First-principles data

PBE gives a (3 1 1)-oriented surface of α-Ge (8.7-Å-thick slab passivated with hydrogen) an ionization potential (IP) of 4.80 eV.
PBEsol gives a (11-20)-oriented surface of CuYOS (R3m) (d_slab = 7.6 Å) an ionization potential (IP) of 4.12 eV.
RPBE predicts that a (1 0 0)-oriented surface of TaNO (C2/m) (d_slab = 12.4 Å) has an ionization potential (IP) of 6.78 eV.
PBE predicts that a (11-20)-oriented surface of ordered Ga0.2Al0.8As (R3m) (d_slab = 6.1 Å) has an ionization potential (IP) of 5.29 eV.
HSE06@PBE predicts that a (11-20)-oriented surface of NaSbSeTe (R3m) (d_slab = 6.3 Å) has an ionization potential (IP) of 4.87 eV.
As measured, MoTe2 (P63/mmc) has an ionisation energy of 4.9 eV ((0001) face, photoemission). rev-vdW-DF2 predicts that a free-standing 2D crystal of 2H-MoTe2 (number of layers: 2) has an ionization potential (IP) of 5.07 eV.
PBE predicts that a free-standing 2D crystal of GeSb2SeTe3 (remark: doubtful) has an ionization potential (IP) of 4.91 eV.
r2SCAN gives a (11-20)-oriented surface of In2CS (R3m) (d_slab = 11.5 Å) an ionization potential (IP) of 4.86 eV.